Calculated properties

We ran r²SCAN on Gd3GaO (Pnma) and found that its largest atomic moment is 7.12 μB, its magnetisation is 2.45 T, its size of the spin polarisation at Fermi level is 100 % and its lead of parallel spins over the best other order is 73 meV per magnetic atom.